{"compound": "SiH3 adlayer on the Si-terminated IrSi(011) surface (axes b < a < c)", "system": "1.57 nm² surface supercell", "method": "r2SCAN+rVV10//rev-vdW-DF2", "remark": "not checked against measurements; at best metastable in rev-vdW-DF2; lies above a mixture of thinner and denser layers in rev-vdW-DF2", "E_f per adsorbate at 8.3 nm⁻² (average, referenced to SiH4(g) and H2(g)) [eV]": -0.88}
{"compound": "FCO⁺ formation from an isolated (COF)2 molecule (e⁻ + (COF)2 → FCO + FCO⁺ + 2e⁻)", "system": "parent molecule: oxalyl fluoride", "method": "CCSD(T)//ωB97X-D3(BJ)", "thermodynamic threshold (T = 0 K) [eV]": 12.95}
{"compound": "reaction Sc(N(CH3)2)3(g) + 3 Al(CH3)3(g) + 3 H2(g) → Al3Sc(s) + 3 HCN(g) + 12 CH4(g)", "method": "r2SCAN+rVV10//rev-vdW-DF2", "remark": "this method missed its lab check, putting depositions too far uphill", "electronic energy of reaction [eV]": -3.27, "reaction Gibbs energy at 200 °C with all gaseous species at partial pressures of 1 bar [eV]": -7.48, "reaction Gibbs energy at 300 °C with all gaseous species at partial pressures of 1 bar [eV]": -8.36, "reaction Gibbs energy at 400 °C with all gaseous species at partial pressures of 1 bar [eV]": -9.21}
{"compound": "amorphous TiO2", "system": "one Ar atom, at one cell's lowest site, centred 1.79 Å from the nearest atom of the undisturbed glass, closest contact Ar to O 2.58 Å", "method": "r2SCAN+rVV10", "remark": "not checked against measurements; a learned potential made the glass; bonds of the glass change", "E(host + dissolved gas) − E(host) − E(free gas) [eV]": 0.85, "zero-point energy (ZPE) contribution to the energy of solution [eV]": 0.03}
{"compound": "low quartz (SiO2)", "system": "As–N complex (As_Si–N_O), charge +1, C1 symmetry, atom: the defect's N, with 1 Si and 1 As as neighbours", "method": "r2SCAN meta-GGA", "largest eigenvalue of the on-site force-constant matrix (all other atoms held fixed) [eV/Å²]": 40.7, "middle eigenvalue of the on-site force-constant matrix with all other atoms held fixed [eV/Å²]": 10.1, "self-force constant along the softest principal axis with the rest of the lattice frozen [eV/Å²]": 3.82}
{"compound": "gas-phase ion-pair formation e⁻ + NC4H8 → C4H7N⁺ (SMILES C1=NCCC1) + H⁻ + e⁻", "system": "parent molecule: the neutral radical of the pyrrolidino ligand", "method": "B2GP-PLYP-D3(BJ)//ωB97X-D3(BJ)", "remark": "not checked against measurements", "thermodynamic threshold (T = 0 K) [eV]": 9.83}
{"compound": "a-InGaZnO (In:Ga:Zn = 1:3:6)", "system": "In atom (bonded to 5 O; 2.54 Å from the defect) at interstitial H (charge +1; as a hydroxyl; nearest metals Zn at 2.5 Å, In at 2.5 Å, Zn at 2.8 Å, In at 2.8 Å and Zn at 2.8 Å)", "method": "LAK on r2SCAN geometries", "remark": "such values missed their lab check, which had only other elements; a learned potential made the glass", "¹¹⁵In quadrupolar coupling constant C_Q [MHz]": 232}
{"compound": "hydrogen-passivated (2×1) reconstruction of the silicon (001) surface, outside the reaction site", "system": "reaction F* + H* → HF(g) (recombinative desorption) at neighbouring atoms of two dimers in one row (Ge-F and Ge-H), surface cell area 2.36 nm²", "method": "transition-state theory on HSE06-D3(BJ)//r2SCAN+rVV10 with a ωB97M-V cluster correction", "remark": "r2SCAN+rVV10 missed its lab check on barriers; a state with two lone dangling bonds may have a lower, spin-polarized form; the products lie above the transition state", "log10 k (k in s⁻¹) at 400 °C": -1.7, "log10 k (k in s⁻¹) at 600 °C": 1.7, "log10 k (k in s⁻¹) at 800 °C": 3.8, "log10 k (k in s⁻¹) at 1000 °C": 5.3}
{"compound": "fcc Rh(110) with one adsorbed Cl atom per cell", "system": "123 Å² surface cell", "method": "r2SCAN meta-GGA", "mean Rh-Cl bond length between added atoms and substrate [Å]": 2.37}
{"compound": "HF on Ni-terminated δ-Ni2Si(100), axes b < a < c", "method": "detailed balance with unit sticking on r2SCAN+rVV10//rev-vdW-DF2", "remark": "the same calculation in rev-vdW-DF2 missed its lab check on binding energies", "desorption rate constant at 200 °C, log10(k/s⁻¹)": 10.3, "desorption rate constant at 300 °C, log10(k/s⁻¹)": 11.0, "desorption rate constant at 400 °C, log10(k/s⁻¹)": 11.4}
{"compound": "interstitial O near the interface of amorphous HfO2 on amorphous SiO2", "system": "0.7 Å into the amorphous SiO2 from interface 2, bonded to 1 Hf + 1 Si at charge 0, bonded to 2 Hf + 1 Si at charge -2", "method": "r2SCAN meta-GGA", "remark": "one site in one model; shallow levels aren't counted; the defect moves or rebonds away from this site; its depth differs with its charge", "stable charge state at the VBM of amorphous HfO2 [e]": 0.00, "most stable charge state when EF lies at the CBM of a-HfO2 [e]": -2}
{"compound": "Ru(0001)/β-Si3N4(0001) CSL heterointerface containing B", "system": "one solute per 1.58 nm² of interface, lattice-matched at 25:3 surface cells with a 30° twist, mismatch strain of 2.6% and 2.6% taken up by Si3N4", "method": "r2SCAN meta-GGA", "remark": "this method missed its lab check; an idealized interface, with no sites tried inside the Si3N4", "solute-induced change in the work of separation per solute atom in the Rice-Wang model, solute on the Ru side after fracture (negative = embrittling) [eV]": 0.62, "Δ(2γ_int), solute on the Ru fracture surface [J/m²]": 0.06}
{"compound": "O vacancy at the 180° domain wall on (010) in polar orthorhombic (Pca2₁) HfO2", "system": "tetragonal order parameter reversed, polar layers unshifted, local Pbca symmetry, defect charge +1, position (0.25, 0.25, 0.25) in the nonpolar reference cell, O site with CN = 4, one defect per 53 Å² of DW", "method": "HSE06 on r2SCAN+rVV10 geometries", "remark": "not checked against measurements; uncorrected for its images' field, which can attract the wall", "Eb to the domain wall (positive if attractive) [eV]": -0.003, "absolute energy difference between the two domains [eV]": 0.001}
{"compound": "a-InGaZnO (In:Ga:Zn = 1:2:1)", "system": "O atom (bonded to 4 In; 2.93 Å from the defect) at an O vacancy holding one H (charge -1; as H on metal; the missing O was bonded to 1 In, 2 Ga and 1 Zn; nearest metals Ga at 1.8 Å, In at 2.0 Å, In at 2.2 Å, Zn at 2.5 Å and In at 3.2 Å)", "method": "r2SCAN meta-GGA", "remark": "such values missed their lab check; a learned potential made the glass; the structure isn't a minimum in HSE06; metals trap two of the electrons, and in HSE06 such forms are almost never as stable as charge +1", "oxygen-17 quadrupolar coupling C_Q [MHz]": 2.43, "quadrupolar asymmetry parameter ηQ": 0.56}
{"compound": "x = 1.5 composition of a-SiOₓ modeled by Si44O66", "system": "reaction Si-Si + NH3 → Si-NH2 + H-Si of one molecule with one Si-Si bond, one typical bond, r = 2.33 Å, attacked Si with CN_O = 3 and CN_Si = 1, leaving Si with CN_O = 1 and CN_Si = 3, leaving-atom angles to the bond 104°/108°/114°", "method": "r2SCAN+rVV10", "remark": "barely checked against measurements; the glass is a bond-switching model; other bonds change too; probably about 0.2 eV too low, to judge by coupled cluster on molecules; the highest of 2 saddles; includes the molecule's move from another atom, where it may react more easily", "transition-state energy above the molecule's lowest state beside the bond [eV]": 2.69}
{"compound": "VSi2", "space_group": "P6222", "system": "H trapped at a vacancy of Si", "method": "PBEsol on rescaled r2SCAN geometries", "remark": "not checked against measurements", "log10 of the vacancy concentration per host atom required to trap 50% of the H at 100 °C": -15.0, "log10 of the vacancy concentration per host atom required to trap 50% of the H at 400 °C": -8.6, "log10 of the vacancy concentration per host atom required to trap 50% of the H at 800 °C": -5.7}